adsorbate-free Rh(111), surface Rh atom (bonded to 9 Rh, and to O of the adsorbate; level with the adsorbate-free surface's top heavy atom) beside intact adsorbed dicobalt hexacarbonyl tert-butylacetylene, coverage 1.01 per nm² | RPBE ΔSCF on r2SCAN+rVV10 geometries (remark: its lab check passed, but had no case like this; at best metastable, as a reacted form is lower) | core-level Rh 3d5/2 binding energy (from the Fermi level, calibrated to one measured line) 306.85 eV | core-level Rh 3d5/2 binding-energy shift (relative to the substrate's own line) -0.37 eV
hydrolysis of the Si–Si bond in the SiGe cluster model SiH$_{2}$(OH)-Si(GeH$_{3}$)$_{3}$ in aqueous solution, 3 further explicit waters, in pure water, an alternative to the lowest path found, associative path | PBE0-D3(BJ)/SMD//B3LYP-D4 (remark: this method missed its lab check) | Gibbs energy barrier at 25 °C (largest rise from the reactants or any minimum reached first) 87.1 kJ/mol
α-cristobalite SiO$_{2}$(101) surface with 4.9 single silanol groups per nm², surface O atom (bonded to Si, and to Si of the adsorbate; level with the adsorbate-free surface's top heavy atom) beside the adsorbed product of the step O-SiMe2(NMe2)* + O3 → O-SiMe(NMe2)(CH2-OOOH)* (earlier: SiMe2(NMe2)2 binds at O-H and loses NMe2 as HNMe2), coverage 0.61 per nm² | HSE06 ΔSCF on r2SCAN+rVV10 geometries (remark: its lab check passed, but had no case like this; the product may have lower forms) | core-level O 1s binding energy (from the vacuum level of the adsorbate-free surface, calibrated to one measured line) 537.76 eV | core-level O 1s binding-energy shift (relative to the substrate's own line) -0.19 eV
removal of one fluorine atom from an isolated AsFBr molecule to leave AsBr | B2GP-PLYP-D3(BJ)//ωB97X-D3(BJ) (remark: not checked against measurements) | bond dissociation energy at 0 K 4.27 eV
HF attack on a GeF$_{3}$-OSiH$_{3}$ cluster representing oxidized SiGe with Ge–O bond rupture in aqueous medium, 3 further explicit waters, etchant at 1 mol/L, a second alternative to the lowest path found, associative path | ωB97M-V/SMD//B3LYP-D4 (remark: this method missed its lab check; rough, as a constrained structure stands in for a saddle) | Gibbs energy barrier at 25 °C (largest rise from the reactants or any minimum reached first) 44.6 kJ/mol
columbium carbide (NbC) (Fm-3m), neutral missing carbon atom (v$_{\mathrm{C}}$), rich limits set by the pure elements or spontaneous vacancies, ignoring other compounds | optB86b-vdW on r2SCAN geometries (remark: not checked against measurements) | formation energy (Nb-rich) 0.00 eV | formation energy (C-rich) 0.13 eV
θ-Al2O3 (C2/m), vacancy of Al, charge -1, spin 1, on the Al site with 4 O at a mean 1.77 Å, about C2h symmetry, nucleus: Al with 4 O at 1.75 to 1.80 Å, 3.12 Å from the atom with the most spin, mean of 4 alike | r2SCAN on HSE06 geometries | quadrupole coupling eQVzz/h of ²⁷Al 5.60 MHz | net spin on the atom (in its Voronoi cell) -0.001 electrons
the reaction IrCp(CO)2* → IrCp(CO)* + CO* on Ir(211) | RPBE//rev-vdW-DF2 (remark: this method puts whole depositions too far uphill; a pose with a barely broken bond is lower) | reaction energy (each species adsorbed separately) -0.93 eV
zinc-blende GaAs (F-43m), N on As's site next to Si on As's site, charge -1, atom: Si with 4 Ga at 2.37 to 2.42 Å, part of the defect | PBEsol ΔSCF on r2SCAN geometries (remark: such values missed their lab check; one k-point can split like atoms by about 0.3 eV; the frozen core may make Si's shifts 10 to 20% too large; less sure, as charge may have moved towards the hole) | core-level Si 2p binding-energy shift (relative to Si on Ga's site at charge +1) -2.63 eV
atomic N adsorbed on Mo(321) | RPBE//rev-vdW-DF2 (remark: the same calculation in rev-vdW-DF2 missed its lab check) | formation energy (against NH3(g) and H2(g)) -0.50 eV
InGaZnO$_{4}$ (amorphous, low density, 4.75 g/cm³), In atom (with a share of the trapped electrons; neighbours O at 2.12, 2.15, 2.18 and 2.32 Å; nearest metal Ga at 2.81 Å; 1.89 Å from the defect) at an O vacancy (charge 0; the missing O was bonded to 1 In and 2 Ga; nearest metals Ga at 1.5 Å, In at 1.9 Å, Ga at 2.7 Å, Zn at 3.2 Å and Zn at 3.3 Å) | r²SCAN (remark: such values missed their lab check, which had only other elements; a learned potential made the glass) | quadrupole coupling C_Q of ¹¹⁵In 150 MHz | field-gradient asymmetry η 0.18
CuAu-ordered GaAlAs$_{2}$, copper-on-gallium substitution (Cu$_{\mathrm{Ga}}$), an ordered alloy | HSE (remark: may be too deep; less sure for a partly filled d or f shell; this method missed its lab check) | transition level above valence band (0/-1) 0.34 eV | transition level below conduction band (0/-1) 1.51 eV | transition level above valence band (-1/-2) 0.78 eV | transition level below conduction band (-1/-2) 1.07 eV
a-Al$_{2}$O$_{3}$-coated a-SiO$_{2}$, Al atom (bonded to 4 O at 1.71 to 1.86 Å; 2.3 Å from the defect's centre; 2.8 Å into the amorphous Al2O3 from the interface) at interstitial H (charge +1; 4.0 Å into the amorphous Al2O3 from the interface) in a stack | PBEsol ΔSCF on HSE06 geometries (remark: atoms' shifts narrowly missed their lab check; one small model of the interface; the frozen core made Al's shifts 12% off in test molecules) | core-level Al 2p binding-energy shift (relative to the same atom without the defect) 1.37 eV | initial-state part of the Al 2p shift (relative to the same atom without the defect) 1.36 eV | final-state (screening) part of the Al 2p shift (relative to the same atom without the defect) 0.01 eV
Sn-doped polar orthorhombic ZrO$_{2}$ (Pca2₁) with Sn on 18.8% of cation sites, stress-free, one quasi-random Zr26Sn6O64 cell, uniform polarization reversal with the polar and spacer layers swapping roles | r²SCAN (remark: the same calculation in r2SCAN+rVV10 missed its lab check; real films switch at far lower fields) | intrinsic coercive field from the path's steepest slope (forward) 5.9 MV/cm | intrinsic coercive field from the path's steepest slope (backward) 6.3 MV/cm
GeSi$_{3}$ (P-4m2), cadmium-on-silicon substitution (Cd$_{\mathrm{Si}}$), an ordered alloy, on the 2g site with 2 Si + 2 Ge neighbours at a mean 2.38 Å | DD-RSH-CAM | distance from the Cd atom to its nearest neighbour, Si (charge 0) 2.49 Å | displacement of the Cd atom from the lattice site (charge 0) 0.11 Å | distance from the Cd atom to its nearest neighbour, Si (charge -1) 2.49 Å | displacement of the Cd atom from the lattice site (charge -1) 0.09 Å | distance from the Cd atom to its nearest neighbour, Si (charge -2) 2.49 Å | displacement of the Cd atom from the lattice site (charge -2) 0.06 Å
indium monoarsenide (InAs) (F-43m), H interstitial at the (111) coherent twin boundary, a rotation twin, charge +1 | r²SCAN (remark: not checked against measurements) | segregation energy (on the lowest site in the fault, negative if bound, from the side of the polar fault on which the guest's energy is lower) -0.027 eV
cleavage of the Si–Si bond in the Si cluster model SiH$_{2}$(OH)-SiH(SiH$_{3}$)$_{2}$ by HF in water, 3 further explicit waters, etchant at 1 mol/L, associative path | PBE0-D3(BJ)/SMD//B3LYP-D4 (remark: this method missed its lab check) | Gibbs energy of the reactant complex relative to the separated reactants (25 °C) 15.7 kJ/mol | Gibbs energy of the first transition state relative to the separated reactants (Si-F forms and H transfer, 25 °C) 57.5 kJ/mol | Gibbs energy of the first intermediate relative to the separated reactants (adduct, 25 °C) 48.2 kJ/mol | Gibbs energy of the second transition state relative to the separated reactants (Si-Si breaks, 25 °C) 70.9 kJ/mol | Gibbs energy of the second intermediate relative to the separated reactants (with the bond broken and a new group on the center, 25 °C) 54.8 kJ/mol | Gibbs energy of the third transition state relative to the separated reactants (3 H transfers, 25 °C) 57.5 kJ/mol
boron nitride (BN) (F-43m), intrinsic-type stacking fault on the (111) plane, under 2% tensile biaxial strain in the plane, repeated every 48 Å | r²SCAN (remark: not checked against measurements) | theoretical band gap without the fault 4.888 eV
the gas-phase dissociative ionization e⁻ + AlH(NEt2) → AlH⁺ + NEt2 + 2 e⁻ | B2GP-PLYP-D3(BJ)//ωB97X-D3(BJ) (remark: not checked against measurements) | thermochemical threshold energy at 0 K 10.61 eV
gas-phase reaction Ni(dmap)2 + H2 → NiH(dmap) + Hdmap, dmap: 1-dimethylamino-2-propoxo | PBE0-D3(BJ) (remark: a ground state's spin is unsure) | magnitude of the transition state's imaginary frequency 1154 cm-1 | H-H distance in the transition state (breaking bond) 1.013 Å | Ni-O distance in the transition state (breaking bond) 2.156 Å | O-H distance in the transition state (forming bond) 1.261 Å | Ni-H distance in the transition state (forming bond) 1.826 Å
theta-copper dialuminide (I4/mcm), iridium-on-copper substitution (Ir$_{\mathrm{Cu}}$) | r²SCAN (remark: not checked against measurements) | relaxation volume 4.4 Å³ | slope of the formation energy with tensile biaxial strain in the (001) plane -39 meV/% | slope of the formation energy with tensile strain under uniaxial stress along [100] -12 meV/%
the aqueous conversion of [In(CH2N5)(CH3N5)(OH)(H2O)3]⁺ (octahedral, singlet, ligand bound by 2 ring N, protonated at ring N) to [In(CH3N5)2(OH)2(H2O)2]⁺ (octahedral, singlet, ligand bound by 2 ring N, protonated at ring N ×2), balanced by liquid water; ligand, in any protonation state: 5-aminotetrazolate | r2SCAN-D4/SMD//B3LYP-D4 with no outer waters (remark: not checked against measurements) | standard Gibbs energy change at 25 °C -5.8 kJ/mol
gas-phase dissociation AlH(NHtBu) → Al(NHtBu) + H | B2GP-PLYP-D3(BJ)//ωB97X-D3(BJ) (remark: not checked against measurements) | bond dissociation energy at 0 K 1.75 eV
cubic Y2O3 (Ia-3), Al on Y's site, on the 8a site with 6 O neighbours at a mean 2.28 Å, with the pure elements as reservoirs | r2SCAN with HSE06 band edges (remark: not checked against measurements) | formation energy with Fermi level in mid gap 3.17 eV | most stable charge with Fermi level in mid gap 0.00 e